DFT results

YOs (space group P63/mmc) by hybrid DFT (HSE06) -> density of states within about 0.2 eV of the Fermi level 0.359 states/eV per atom, mean Fermi velocity 7.738 10⁵ m/s
pyrite-type SiN2, +2% axial strain in the [111] direction by SevenNet-l3i5 (machine-learned potential) -> energy relative to the unstrained cell 5.880 meV/atom, uniaxial stress, positive in tension 12.51 GPa
Ag1 Bi1 Cr2 F8 (space group I422, No. 97) by hybrid DFT (HSE06) -> net magnetic moment 0.67 μB per atom
Al1 Hf1 N2 Y1 (space group C2/m, No. 12) by optB88-vdW (remark: doubtful: it includes the strain energy of another functional's geometry) -> energy of mixing from Al2HfN2 and Y2HfN2 in the R-3m structure -67.38 meV/atom
Co3 N1 Pd1 (space group Pm-3m, No. 221) by DFT (PBEsol) -> density of states within about 0.2 eV of the Fermi level 1.003 states/eV per atom, spin polarisation near the Fermi level -62.45 %, shear modulus (Hill average) 110.2 GPa, Young's modulus (Hill average) 287.5 GPa, elastic constant C11 435.7 GPa, elastic constant C12 149.4 GPa
Mg2Hg2ZnS5 (space group R3m) by PET-MAD-S 1.6 (machine-learned potential) -> shear modulus (Hill average) 18.78 GPa, Young's modulus (Hill average) 50.95 GPa, elastic constant C11 87.13 GPa, elastic constant C12 45.34 GPa, elastic constant C13 41.17 GPa, elastic constant C33 104.6 GPa
MoNi2Al3 (space group P4/mmm) by optB88-vdW -> formation energy -0.47 eV per atom
nickel digermanide (space group Pnnm, No. 58), lattice parameters set to PtGe2 values by r2SCAN+rVV10 -> density of states within about 0.2 eV of the Fermi level 0.467 states/eV per atom
In2Ga2Al3Sb7 (space group R3m) by DFT (r2SCAN) -> formation energy -0.23 eV per atom
ordered Mg0.25Cd0.75Te0.25S0.75 (space group Cm, No. 8) by DFT (PBEsol) -> longitudinal speed of sound in a polycrystal 4.039 km/s, transverse speed of sound in a polycrystal 1.872 km/s, elastic Debye temperature 211.1 K
La1 Mg1 Pd2 Zn1 (space group I-4m2, No. 119) by PET-MAD-S 1.6 (machine-learned potential) -> lowest optical phonon at the zone centre (negative if imaginary) 85.99 cm⁻¹
Ga1 Hf2 Sb3 (space group P-4m2, No. 115), pressure: 4.5 GPa by DFT (r2SCAN) -> density of states within about 0.2 eV of the Fermi level 0.322 states/eV per atom
Cd2 O1 Se1 (space group Pnma, No. 62) by r2SCAN+rVV10 -> volume 19.9 Å³ per atom
Al1 Ba2 Br1 O3 (space group P4/nmm, No. 129) by DFT (PBEsol) (remark: without LO-TO splitting) -> highest zone-center phonon frequency 689 cm⁻¹
Cd1 Ir3 Sr6 Zn2 (space group Cm, No. 8) by DFT (r2SCAN) -> formation energy -0.30 eV per atom
magnesium gallium selenide (space group Fd-3m, No. 227) by AM05 -> formation energy -0.64 eV per atom